compound & space group & functional & remark & volume per atom [A^3/atom] \\
\hline
rhombohedral Mn₃SnC & R-3m, No. 166 & MACE-MPA-0 (machine-learned potential) & doubtful & 12 \\